Calculated properties

Crystal & Space group & Case & Functional & Result \\
\hline
GaAl$_{4}$As$_{2}$Sb$_{3}$ & I$\bar{4}$m2 & - & HSE06 hybrid DFT & computed smallest direct gap 1.615 eV \\
Ga$_{4}$Al$_{4}$P$_{5}$As$_{3}$ & Pmm2 & at 4 GPa & HSE06 hybrid DFT & computed bandgap energy 2.0 eV \\
Mg$_{2}$ZnHgSSe$_{3}$ & Pm & - & optB88-vdW & computed smallest direct gap 1.053 eV \\
Bi$_{2}$Ge$_{2}$Se$_{7}$ & C2/m & - & DFT (PBEsol) & reflectance at 589 nm 42.77 %; n(589 nm) 3.635; extinction coefficient κ (λ = 589 nm) 1.981; n(193 nm) 1.508; extinction coefficient κ (λ = 193 nm) 1.618 \\